First-principles data

Crystal  Symmetry  Case  Theory  Remark  Result
Y2Mn2O5  I4/mmm  -  r2SCAN+U  -  calculated band gap Eg 0.63 eV
VWSi2  P4/nmm  -  DFT-r2SCAN  -  D_calc 8.98 g/cm^3; energy above the lowest-energy combination of other phases 156 meV per atom; atomization energy per atom 5.77 eV atom⁻¹; Fermi-level density of states 0.40 per eV per atom
CaGe2As2  R-3m  -  DFT-r2SCAN  -  bulk modulus 52 GPa
Fr3OI  Pm-3m  (110) surface  DFT-r2SCAN  -  surface energy per unit area 0.13 J/m2
Ti7Ge  P222  -  DFT-r2SCAN  -  maximum local magnetic moment 0.42 μB; magnetization 0.00 T; absolute spin polarisation at the Fermi level 0.00 %; min(E_non-FM) − EFM -8 meV per magnetic atom
In2SnTe  R3m  -  r2SCAN+rVV10  -  magnetic moment per atom 0.00 Bohr magnetons per atom
Ca4TiAs4  P-43n  (110) facet  DFT-r2SCAN  -  surface energy per unit area 1.10 J/m2
BaCdPF  R-3m  -  DFT-r2SCAN  -  heat of formation -2.03 eV atom⁻¹
W2NiCu  Pbcm  -  DFT-r2SCAN  -  D_calc 15.03 g/cm^3; energy above the lowest-energy combination of other phases 66 meV per atom; atomization energy per atom 6.08 eV atom⁻¹; Fermi-level density of states 0.54 per eV per atom
La2ScGa6  P-6m2  -  DFT-r2SCAN  -  heat of formation -0.74 eV atom⁻¹
Ni6PdPt  Fm-3m  double counting: fixed, bands: r2scan, kelvin: 600  r2SCAN+DMFT at 600 K with a fixed double counting  -  magnetic-ion contribution to the states at the poorer edge of the DMFT gap (0 if there is no gap or a wide band sets it) 0.00 %
TaCoB  P-62m  without spin polarization  DFT-r2SCAN  -  volume 10.7 Å3/atom
Fe4NiPt2Ga  I4/mmm  (100) facet  DFT-r2SCAN  -  surface energy per unit area 2.17 J/m2
Na2FeIrO6  P21/c  -  r2SCAN+U  -  volume 10.8 Å3/atom
CrTeI  R3m  -  r2SCAN+rVV10  -  shear modulus 15 GPa; Young's modulus E 39 GPa
CeMoO3  Pnma  -  a test of r2SCAN+U's magnetic order (no splitting calculated)  not an altermagnet, but too close in energy to one to be ranked  mean AM spin splitting at the HSE06 level 0.000 eV
Cr2Ru3Al  P-3m1  -  DFT-PBEsol  -  bulk modulus 249 GPa
Ir2WO6  P2/c  -  B3LYP  -  magnetic moment per atom 0.00 Bohr magnetons per atom
KCo2N2  I4/mcm  -  DFT-r2SCAN  -  wavenumber of the lowest optical phonon at the Γ point 74 cm^-1; maximum zone-center phonon frequency without the nonanalytic correction 958 cm^-1
CoTi2Se4  C2/m  -  DFT-r2SCAN  -  volume 19.0 Å3/atom
LuAg3Br6  P2/m  -  r2SCAN+rVV10  -  heat of formation -1.08 eV atom⁻¹
CaCd2Cl6  Pnnm  -  DFT-r2SCAN  -  bulk modulus 32 GPa
NbWFe4  P63mc  -  DFT-r2SCAN  -  volume 13.4 Å3/atom
CaY2Te4  Fd-3m  -  r2SCAN+rVV10  -  magnetic moment per atom 0.00 Bohr magnetons per atom